| Compound | Space group | Functional | Result |
|---|---|---|---|
| Ba1 H2 O2 | P21/c | HSE | calculated E_gap 6.33 eV |
| Se2 Ta3 Te4 | P3m1 | r²SCAN+rVV10 | Ta 5d PDOS per atom integrated over occupied states 4.0; centroid of the occupied Ta 5d PDOS (EF = 0) -2.57 eV; Te 5s PDOS per atom integrated over occupied states 1.8; centroid of the occupied Te 5s PDOS (EF = 0) -11.13 eV; Te 5p PDOS per atom integrated over occupied states 4.2; centroid of the occupied Te 5p PDOS (EF = 0) -2.83 eV |
| Ir2 Ni2 Ru1 | Immm | r²SCAN | NN Ni–Ir separation 2.49 Å; NN Ni–Ru separation 2.62 Å |
| RbH2Cl | Pmmn | r²SCAN+rVV10 shifted to the HSE06 gap | n (E ∥ a, λ = 589 nm) 1.52; nb(589 nm) 1.55; real part of the refractive index for E ∥ c at 589 nm 1.52 |